First-principles data

formula & system & method & remark & ΔE‡ relative to the separated reactants [eV] & energy change of reaction from isolated reactants to adsorbed products [eV] & energy of the separated products relative to the separated reactants [eV] & desorption energy of the gaseous by-product [eV] \\
\hline
bare Cu(111) surface & reaction C5H7O2* + NH3 → Hacac + NH2* at a full inhibitor layer of acetylacetone (enol) (bound by Hacac → C5H7O2* + ½ H2; 2.7 per nm²), 1.48 nm² surface unit cell & r2SCAN+rVV10 & this method missed its lab check on layers' densities and losses; other bonds change too & 0.29 & 0.17 & 0.82 & 0.65 \\